DFT results

At the r2SCAN level, Rb4SiO4 (rubidium orthosilicate) (P-1, no. 2) ([100] axis strained uniaxially by -3%) shows a length of lattice vector a of 6.532 Å, a b-axis lattice constant of 6.763 Å, a unit-cell edge length c of 9.419 Å, a ρ_calc of 4.038 g/cm^3, a ⟨dNN⟩ of 2.142 Å and a shortest Rb–neighbor distance in the first coordination shell of 2.670 Å. At the r2SCAN level, HfZrI4Cl2 (C2, no. 5) (remark: doubtful) shows a DOS within ~0.2 eV of EF of 0.307 states/eV per atom.